Computed values

[Stillinger-Weber (force field)] HgCd2Te3 in Imm2: modulus of rigidity (Hill average) = 17.96 GPa, Young's modulus (Voigt–Reuss–Hill average) = 47.23 GPa, Poisson's ratio (Hill) = 0.315, polycrystalline longitudinal sound velocity = 3.173 km/s, vt (polycrystal) = 1.650 km/s, elastic-constant Debye temperature TD = 169.8 K
[MACE-MPA-0 (machine-learned potential)] LiAgAl2Se4 in I-4: modulus of rigidity (Hill average) = 16.99 GPa, Young's modulus (Voigt–Reuss–Hill average) = 44.82 GPa, elastic stiffness c11 = 57.42 GPa, elastic stiffness c12 = 31.23 GPa, elastic stiffness c13 = 35.71 GPa, elastic stiffness c33 = 52.28 GPa
[SevenNet-l3i5 (machine-learned potential)] MgGeH6 in R-3: modulus of rigidity (Hill average) = 15.38 GPa, Young's modulus (Voigt–Reuss–Hill average) = 36.58 GPa, elastic stiffness c11 = 35.55 GPa, elastic stiffness c12 = 3.32 GPa, elastic stiffness c13 = 14.26 GPa, elastic stiffness c33 = 49.60 GPa
[PET-OMat-S (machine-learned potential)] Cr2Ir3Pt3 in Fmmm: modulus of rigidity (Hill average) = 140.7 GPa, Young's modulus (Voigt–Reuss–Hill average) = 348.2 GPa, Poisson's ratio (Hill) = 0.237, polycrystalline longitudinal sound velocity = 4.719 km/s, vt (polycrystal) = 2.771 km/s, elastic-constant Debye temperature TD = 376.4 K
[PBEsol] Mg2Zn3S4Se in I-4m2: modulus of rigidity (Hill average) = 22.88 GPa, Young's modulus (Voigt–Reuss–Hill average) = 61.63 GPa, elastic stiffness c11 = 110.7 GPa, elastic stiffness c12 = 32.59 GPa, elastic stiffness c13 = 56.40 GPa
[PET-OMAD-S (machine-learned potential)] Nb4MgC2As in P-6m2: modulus of rigidity (Hill average) = 82.92 GPa, Young's modulus (Voigt–Reuss–Hill average) = 206.8 GPa, elastic stiffness c11 = 254.4 GPa, elastic stiffness c12 = 72.24 GPa, elastic stiffness c13 = 90.91 GPa, elastic stiffness c33 = 211.7 GPa
[PBEsol] InAl3P2Sb2 in Cmm2: modulus of rigidity (Hill average) = 32.03 GPa, Young's modulus (Voigt–Reuss–Hill average) = 82.25 GPa, Poisson's ratio (Hill) = 0.284, estimated Vickers hardness (empirical correlation) = 4.837 GPa, polycrystalline longitudinal sound velocity = 5.122 km/s
[SevenNet-0 (machine-learned potential)] ordered CdSe0.25Te0.75 in P3m1, using the Cd4STe3 cell parameters: modulus of rigidity (Hill average) = 8.56 GPa, Young's modulus (Voigt–Reuss–Hill average) = 23.96 GPa, elastic stiffness c11 = 50.12 GPa, elastic stiffness c12 = 35.76 GPa, elastic stiffness c13 = 32.12 GPa, elastic stiffness c33 = 60.06 GPa
[GFN1-xTB (tight binding)] Pb5HgSe6 in C2/m: modulus of rigidity (Hill average) = 43.66 GPa, Young's modulus (Voigt–Reuss–Hill average) = 112.4 GPa, Poisson's ratio (Hill) = 0.287, polycrystalline longitudinal sound velocity = 3.970 km/s, vt (polycrystal) = 2.169 km/s, elastic-constant Debye temperature TD = 244.7 K
[PET-OMat-S (machine-learned potential)] Co3Pd2 in P-3m1: modulus of rigidity (Hill average) = 61.99 GPa, Young's modulus (Voigt–Reuss–Hill average) = 166.9 GPa, elastic stiffness c11 = 292.3 GPa, elastic stiffness c12 = 150.1 GPa, elastic stiffness c13 = 113.3 GPa, elastic stiffness c33 = 295.7 GPa
[EAM (force field)] CoPtPdNi5 in P4/mmm: modulus of rigidity (Hill average) = 59.09 GPa, Young's modulus (Voigt–Reuss–Hill average) = 159.7 GPa, elastic stiffness c11 = 236.9 GPa, elastic stiffness c12 = 153.0 GPa, elastic stiffness c13 = 159.9 GPa, elastic stiffness c33 = 197.9 GPa
[PBEsol] CdScSbS in R3m: modulus of rigidity (Hill average) = 8.28 GPa, Young's modulus (Voigt–Reuss–Hill average) = 23.40 GPa, elastic stiffness c11 = 53.76 GPa, elastic stiffness c12 = 33.50 GPa, elastic stiffness c13 = 40.10 GPa
[PET-OMat-S (machine-learned potential)] Ni2CuSn in P4/mmm: modulus of rigidity (Hill average) = 56.90 GPa, Young's modulus (Voigt–Reuss–Hill average) = 151.2 GPa, elastic stiffness c11 = 209.4 GPa, elastic stiffness c12 = 104.6 GPa, elastic stiffness c13 = 125.3 GPa, elastic stiffness c33 = 192.0 GPa
[SevenNet-l3i5+D3(BJ) (machine-learned potential)] C10H8N2O2Te in P-1 (remark: doubtful: it relaxed to a cell whose proportions differ from the given one's by over 8%): modulus of rigidity (Hill average) = 5.68 GPa, Young's modulus (Voigt–Reuss–Hill average) = 15.08 GPa, Poisson's ratio (Hill) = 0.328
[PET-OMat-S (machine-learned potential)] FePd2PtNi4 in Pmmm: modulus of rigidity (Hill average) = 76.57 GPa, Young's modulus (Voigt–Reuss–Hill average) = 200.1 GPa, Poisson's ratio (Hill) = 0.306, polycrystalline longitudinal sound velocity = 4.913 km/s, vt (polycrystal) = 2.596 km/s, elastic-constant Debye temperature TD = 369.7 K
[MACE-MPA-0 (machine-learned potential)] Y3MnAl3Ga2 in P-62m: modulus of rigidity (Hill average) = 52.77 GPa, Young's modulus (Voigt–Reuss–Hill average) = 129.0 GPa, elastic stiffness c11 = 128.6 GPa, elastic stiffness c12 = 38.74 GPa, elastic stiffness c13 = 54.01 GPa, elastic stiffness c33 = 151.6 GPa